Calculated properties

Formula & Symmetry & Case & Theory & Total energy per atom referenced to zero strain [meV per atom] & Average of the two in-plane principal stresses (tension taken as positive) [GPa] \\
\hline
Zn₅MgO₆ & #157 & +2% (101̄0) biaxial strain & PET-OMAD-S (machine-learned potential) & 5.405 & 3.690 \\